gas-phase ligand exchange via proton transfer NbI5 + CH3CH(CH3)OH → Nb(CH3CH(CH3)O)I4 + HI | ωB97M-V//ωB97X-D3(BJ) (remark: this method missed its lab check on transition metals' reaction enthalpies) | enthalpy of reaction at 298 K -68.4 kJ/mol | Gibbs free energy change for the reaction at 100 °C and 1 bar -58.3 kJ/mol | Gibbs free energy change for the reaction at 200 °C and 1 bar -55.2 kJ/mol | Gibbs free energy change for the reaction at 300 °C and 1 bar -52.1 kJ/mol | Gibbs free energy change for the reaction at 400 °C and 1 bar -49.0 kJ/mol